Simulation summary

At the DD-r2SCAN level, a Ca atom occupying a Ga lattice site complexed with a vacant Ga site (CaGa–VGa) in wurtzite GaN (overall spin moment 1 μB when the defect charge is +1, 0 μB when it is 0) (remark: the same atoms are lower as another defect; such values missed their lab check) shows a luminescence band width at 0 K for capture of an electron by the defect with charge +1 of 0.42 eV.

At the LAK with a full core hole on r2SCAN geometries level, an O atom (neighbours Ga at 1.88 Å (which has 4 O), Zn at 2.14 Å (4 O), In at 2.14 Å (5 O), In at 2.18 Å (6 O); 2.6 Å from the defect) at an O vacancy (charge 0; the missing O was bonded to 2 In and 2 Zn; nearest metals Zn at 1.4 Å, Zn at 1.5 Å, In at 2.4 Å, In at 2.6 Å and Zn at 3.6 Å) in amorphous phase of In-Ga-Zn-O with 3:1:1 cation stoichiometry (broadened by 1 eV, energy scale aligned to the experimental peak of ZnO) (remark: such values missed their lab check; a learned potential made the glass) shows an O K-edge XANES onset energy at σ = 0.25 Mb of 532.27 eV, a spectral centroid Ec of the oxygen K-edge absorption in the range 528 to 548 eV of 538.25 eV, an O K-edge NEXAFS peak position (1st of 2) of 534.6 eV and an energy of the 2nd of 2 peaks in the O K-edge XANES of 538.4 eV.